First-principles data

rSCAN gives rock-salt lithium chloride a hole effective mass mh* harmonically averaged over directions of 1.172 m0.

DFT-r2SCAN predicts that Hg3CdS3Se (space group Amm2) has a modulus of rigidity (Hill average) of 14.61 GPa, a polycrystalline Young's modulus (Hill) of 40.35 GPa, a Poisson's ratio (Voigt–Reuss–Hill average) of 0.381, a polycrystalline longitudinal elastic wave velocity vl of 3.314 km s⁻¹, a transverse acoustic velocity vT in polycrystalline form of 1.454 km s⁻¹ and a θD from elastic constants of 163.5 K.

DFT-r2SCAN predicts that hcp technetium has a DOS within ~0.2 eV of EF of 1.065 states/eV per atom and a mean magnitude of the group velocity on the Fermi surface of 5.080 10⁵ m/s.

DFT-PBE predicts that germanium (Ge) (space group Ia-3) (at 2.5 GPa) has a ρ of 5.698 g/cc, an average nearest-neighbor distance of 2.467 Å and a minimum pair distance r_min around Ge sites of 2.467 Å. Measurements on Ge (δ, cubic, Ia-3) find a density of 5846 kg/m³ (metastable, decompressed from high pressure).

DFT-PBEsol gives GaIn5Sb6 (space group Pm) (+2.4% uniaxial strain along [010]) (remark: doubtful: the gap is so narrow that the bands may be crossed or inverted) a calculated band-gap energy of 0.03 eV.

SevenNet-0+D3(BJ) (machine-learned potential) predicts that tungsten sulfide selenide (WSeS) (space group P-6m2) has a mean atomic volume of 18.8 Å³ per atom.

DFT-PBE predicts that Sn2NiCo (space group P4/mmm) (remark: without LO-TO splitting) has a highest phonon wavenumber at q = 0 (without LO–TO splitting) of 166 cm^-1.

revPBE predicts that AlLuN2 (space group I4_1/amd) (remark: doubtful: it includes the strain energy of another functional's geometry) has a formation energy of -1.08 eV per atom.